amorphous InGaZnO4 (cooled at 270 K/ps), O atom (bonded to 2 Ga and 1 Zn; 3.04 Å from the defect) at an O vacancy holding one H (charge -1; as H on metal; the missing O was bonded to 2 In and 2 Ga; nearest metals Ga at 1.8 Å, Ga at 2.3 Å, In at 2.5 Å, Zn at 3.4 Å and In at 3.5 Å) by r2SCAN meta-GGA (remark: not checked against measurements; a learned potential made the glass; the structure isn't a minimum in HSE06; it may ionize in a larger cell; metals trap two of the electrons, and in HSE06 such forms are almost never as stable as charge +1; includes a lasting rearrangement of the glass; without the cell's charged background, about 0.2 eV higher per unit of positive charge; with the core hole its sign may differ) → initial-state oxygen 1s core-electron binding energy minus its mean value in the film without defects 0.47 eV, ΔEB(O 1s, initial state) with respect to the same site in the defect-free cell -0.09 eV